Simulation summary

- NaZr2N3 in P-3m1, no. 164: r²SCAN (remark: with a line 90% as strong at 459 cm⁻¹) position of the strongest Raman peak above 50 cm⁻¹ 610 cm-1
- ScVRu2 in Fm-3m: r²SCAN position of the strongest Raman peak above 50 cm⁻¹ 217 cm-1, maximum phonon frequency ω_max at the Gamma point (no NAC) 296 cm-1